Simulation summary

As5P3 [P3m1], +1% [11-20] uniaxial strain / r2SCAN+D3(BJ) / mean transverse strain -0.278 %